Calculated properties

When one B guest atom on free-standing monolayer h-BN containing a four-atom pore (one N site and its three neighbours) whose 6 rim atoms each bear one H is calculated with r2SCAN+rVV10 (remark: not checked against measurements; roughly relaxed, and needn't be a minimum or a saddle), the E_rel at the neck of the widest channel, free-atom reference is -0.02 eV.
We ran HSE06 on r2SCAN geometries on an In atom (bonded to 5 O; 2.68 Å from the defect) at an O vacancy holding one H (charge +1; as H on metal; the missing O was bonded to 3 In and 1 Zn; nearest metals In at 2.0 Å, Zn at 2.2 Å, In at 2.2 Å, In at 2.7 Å and Zn at 3.3 Å) in amorphous indium zinc oxide with an atomic In:Zn ratio of 2:1 (remark: such values missed their lab check, which had only other elements; a learned potential made the glass) and found that its ¹¹⁵In nuclear quadrupole coupling constant (C_Q) is 142 MHz.
We ran r2SCAN molecular dynamics on one impact of a neutral 25 eV Ar atom on Si(111) fully capped with H on top Si sites, 7.8 nm⁻² of which have been exchanged for Br (0° incidence (along the normal), aimed 0.1 Å from the top Si atom, passing an Br 2.2 Å above the top at 0.10 Å and an Si at the top at 0.10 Å, slab temperature 0 K, depths from the uppermost host atom, positive into the slab) (remark: one trajectory, not a mean) and found that its kinetic energy (KE) of the bombarding particle after 48.1 fs is 4.70 eV.
We ran DFT (r2SCAN) on the 13 non-hydroxyl O atoms (those within 4 Å of the defect) at interstitial H (charge -1; as a hydroxyl; nearest metals In at 2.5 Å, Ga at 2.6 Å, Ga at 2.6 Å, In at 3.0 Å and Ga at 3.2 Å) in amorphous indium gallium oxide with an atomic In:Ga ratio of 1:5 (remark: not checked against measurements; a learned potential made the glass; metals trap two of the electrons, and in HSE06 such forms are almost never as stable as charge +1; without the cell's charged background, about 0.2 eV higher per unit of positive charge) and found that its average initial-state O 1s core-level binding energy shift relative to the same atoms in the defect-free structure is -0.04 eV.
We ran r2SCAN on r2SCAN+rVV10 geometries on a C atom (bonded to H, C and 2 Co, and to Ti of the surface) of intact adsorbed dicobalt hexacarbonyl tert-butylacetylene on bare, unpassivated (001) surface of the C54 polymorph of TiSi2 (surface concentration Γ = 0.64 nm⁻²) (remark: the thin slab distorts; the surface is metastable, as it has a lower form; partly dissociated, with a bond stretched by over 18%) and found that its initial-state Bader charge of C (no core hole) is -0.82 e, its Bader charge on C in the core-hole state, including the charge of the hole is -1.43 e and its increase in the adsorbate's Bader electron population with the core hole (an overestimate of the charge transfer) is 0.87.
We ran HSE06 (partly with r2SCAN force constants) + T-matrix and Boltzmann transport on a Fe interstitial defect (Fe_i) in alpha-gallium nitride (charge state +3, 5 unpaired electrons, free-carrier scattering neglected, defect concentration 1 × 10²⁰ cm⁻³, T = 300 K, RTA) (remark: the same calculation in r2SCAN missed its lab check on dopants that give free carriers; the defect's scattering is probably a little low; leaves out scattering by the defect's spin or reorientation) and found that its 50% accumulation frequency of the lattice thermal conductivity is 1.6 THz and its phonon mean-free-path threshold below which 50% of heat conduction occurs is 1500 nm.
When the S–Ba complex (S_O–Ba_Hf) in m-hafnium oxide (charge +1, spin 1/2, on the O site with 3 Hf at a mean 2.08 Å, about C1 symmetry, nucleus: O with 1 S at 1.66 Å, 2 Hf at 2.19 to 2.27 Å and 1 Ba at 2.59 Å, 1.66 Å from the atom with the most spin) is calculated with hybrid DFT (HSE06) (remark: this charge is never the stable one), the atomic p spin population ρp (PAW sphere) is 0.093 electrons.
We ran RPBE on r2SCAN geometries on the recoil ejection of N from the surface of F/H-terminated AlN(10-10) surface, with one F atop every topmost Al and one H atop every topmost N (PKA: N with 4 N–Al bonds to the surface, depth from topmost atom: 2.47 Å, direction: outward normal, cell: 0.93 nm², temperature: 0 K) (remark: not checked against measurements) and found that its energy required to fully detach neutral N without re-optimisation of any atomic positions is 10.91 eV.
When the third transition state in the aqueous oxidation of the Ge-Si bond of Ge(OH)3-SiH3 (a cluster model of SiGe) by peracetic acid with HF (3 further explicit waters, etchant at 1 mol/L, its parts already together, multistep oxidation; at this point: H transfer) is calculated with ωB97M-V/SMD//B3LYP-D4, the Ge-Si Wiberg bond order (bond to the leaving group) is 0.81, the IAO-derived charge of the germanium center is 1.21 e and the net atomic charge of the leaving Si from IAO population analysis is 0.69 e.
We ran DFT (r2SCAN) on an O atom (bonded to 1 In, 2 Ga and 1 Zn; 2.49 Å from the defect) at an O vacancy holding one H (charge -1; as H on metal; the missing O was bonded to 1 In, 1 Ga and 2 Zn; nearest metals Zn at 1.3 Å, Ga at 1.9 Å, Zn at 1.9 Å, In at 2.6 Å and Ga at 3.2 Å) in amorphous InGaZnO4 quenched at 3 K/ps (remark: such values missed their lab check; a learned potential made the glass; it may ionize in a larger cell; metals trap two of the electrons, and in HSE06 such forms are almost never as stable as charge +1) and found that its ¹⁷O quadrupole coupling C_Q (eQV_zz/h) is 4.02 MHz and its asymmetry ηQ of the quadrupole coupling tensor is 0.51.
We ran PBE0-D3(BJ)//ωB97X-D3(BJ) on the protonolysis reaction W(OH)2Cl4(g) + H2O(g) → W(OH)3Cl3(g) + HCl(g) (remark: the same calculation in ωB97M-V missed its lab check on activation energies) and found that its ΔH‡(298 K) relative to separated reactants on the singlet surface is 64.1 kJ/mol.
When the reaction Si(tfac)* + Htfac(g) → Si(tfac)2* + H* (on O) (tfac = trifluoroacetylacetonate) at a top Si atom (originally bonded to 4 O) on amorphous SiO2 with 1.4 free OH per nm² (1.45 nm² cell) is calculated with rev-vdW-DF2//r2SCAN+rVV10 (remark: not checked against measurements; a state may be metastable; another Si also takes a fifth neighbour, which the equation doesn't show; one patch of a glass that a learned potential made; the site is in a strained three-membered ring; the surface is metastable, as it has a lower form), the ΔE of ligand uptake is -0.77 eV.